Task: estimate the r2SCAN+rVV10 result for the reaction CH3* + H* → CH4(g) (recombinative desorption) at two bonded surface atoms (Ge-CH3 and Ge-H) on otherwise H-covered Si(110) (1.25 nm² cell).
Answer: transition-state interatomic distance of the C–H bond made in the reaction 1.53 angstrom, transition-state interatomic distance of the Ge–C bond broken in the reaction 2.19 angstrom, transition-state interatomic distance of the Ge–H bond broken in the reaction 1.91 angstrom and lower-bound estimate of the transition structure's imaginary frequency 1268 1/cm